Computed values

alpha-NaSbS2 | r²SCAN | high-frequency dielectric constant ε∞ (r2SCAN) 7.01
Sn2PdBa (space group Cmcm) | r²SCAN | energy of the top of the occupied d states -1.98 eV
W4VSi2B (space group I4/mcm) | r²SCAN | theoretical energy band gap 0.00 eV
Al2H3P3O12 (space group P1) | DD-r²SCANH | theoretical energy band gap 10.62 eV
SrCa(CO3)2 (space group P-1) | r²SCAN | bulk modulus B 65 GPa
α-quartz-type BPO4 | HSE06 | total magnetic moment per atom 0.00 Bohr magnetons per atom
ZnCu2B2S5 (space group P1) | r²SCAN | crystal density 4.12 g/cm3 | formation energy with respect to competing phases 38 meV per atom | cohesion energy 4.16 eV atom⁻¹
Pb3SI3Br (space group P21/m) | GGA-PBE | ΔHf -0.67 eV atom⁻¹
Mo3TlS3 (space group P63/m) | r²SCAN+rVV10 | theoretical energy band gap 0.00 eV
ScLiCs2Br6 (space group Fm-3m) | r²SCAN | total magnetic moment per atom 0.00 Bohr magnetons per atom
Li5NS (space group P-6m2) | r²SCAN+rVV10 | crystal density 1.54 g/cm3 | formation energy with respect to competing phases 89 meV per atom | cohesion energy 3.10 eV atom⁻¹
TaLu2RbO6 (space group P21) | GGA-PBEsol | total magnetic moment per atom 0.00 Bohr magnetons per atom
Os2La3O10 (space group C2/m) | r²SCAN | largest site-resolved magnetic moment 0.53 μ_B | net magnetization 0.00 T | magnitude of the spin polarization at the Fermi level 0.0 % | magnetic energy difference ΔE = E_other − EFM (lowest-energy other order) -10 meV per magnetic atom
PtLiAs (space group P63/mmc) | r²SCAN | average volume per atom 15.1 Å³/atom
Pt2LuCaP2 (space group P63/mmc) | r²SCAN | crystal density 9.69 g/cm3 | formation energy with respect to competing phases 16 meV per atom | cohesion energy 5.44 eV atom⁻¹ | total DOS at the Fermi energy 0.247 per eV per atom
PdBaS2 (space group Cmcm) | GGA-PBE | theoretical energy band gap 0.38 eV
WCl4 (space group C2/m) | r²SCAN+rVV10 | crystal density 4.71 g/cm3 | formation energy with respect to competing phases -28 meV per atom | cohesion energy 3.84 eV atom⁻¹; vs expt.: density = 4.62 g/cm³ (288 to 298 K), cohesive energy = 3.76 eV per atom (heats of formation)
HfO2 (space group C2/m) | GGA-PBEsol | total magnetic moment per atom 0.00 Bohr magnetons per atom
La3I7 (space group P-3) | r²SCAN+rVV10 | average volume per atom 42.3 Å³/atom
ZrSiTe (space group P4/nmm) | GGA-PBE | rigidity modulus 28 GPa | Young's modulus of elasticity 64 GPa
NiSb2O6 (space group P42/mnm) | r²SCAN+rVV10 | ΔHf -1.59 eV atom⁻¹
AgK2As (space group Cmcm) | r²SCAN | high-frequency dielectric constant ε∞ (r2SCAN) 6.27
Au3La3Sb4 (space group I-43d) | GGA-PBE | crystal density 9.25 g/cm3 | formation energy with respect to competing phases -61 meV per atom | cohesion energy 4.22 eV atom⁻¹
MgLaNaH6 (space group P3) | r²SCAN | total magnetic moment per atom 0.00 Bohr magnetons per atom